Neutral antisite tungsten on the selenium sublattice (next to 2 Ta and 1 W) in TaWSe₄ [Pmma, #51] (24-site supercell, all Δμ = 0 relative to the elemental phases) was studied in OFR2 (remark: doubtful: it includes the strain energy of another functional's geometry), where its defect formation energy equals 4.53 eV.
Within DFT-HSE06, neutral antisite gallium on the indium sublattice (site 2 of 5) in ordered In₀.₆₂₅Ga₀.₃₇₅P₀.₅As₀.₅ [Cm, #8] (32-site supercell, all Δμ = 0 relative to the elemental phases) (remark: doubtful: it includes the strain energy of another functional's geometry) is found to have a defect formation energy of -0.19 eV.
Neutral antisite molybdenum on the tantalum sublattice (next to 5 Mo and 9 Ta) in TaMo [P4/nmm, #129] (32-atom simulation cell, Ta-rich chemical potentials) was studied in r2SCAN+rVV10 (remark: doubtful: it includes the strain energy of another functional's geometry), where its defect formation energy equals 0.34 eV.
A neutral molybdenum vacancy in MoPd₅ [Cmmm, #65] (36-atom simulation cell, Mo-rich chemical potentials) was studied in DFT-r2SCAN, where its defect formation energy equals 0.97 eV.